Formula & System & Functional & Remark & XPS chemical shift of Hf 4f7/2 from the substrate component [eV] \\
\hline
hydroxylated monoclinic HfO2(-111), with 2.3 terminal OH, 2.3 bridging OH and 2.3 H2O per nm² & surface Hf atom (bonded to 7 O; 2.0 Å below the adsorbate-free surface's top heavy atom) beside intact adsorbed Hf(NMe2)4, coverage 0.76 per nm² & PBEsol ΔSCF on r²SCAN+rVV10 geometries & its lab check passed, but had no case like this; at best metastable, as a reacted form is lower; a bond of the surface opens; less sure for a transition metal in a compound & 0.21 \\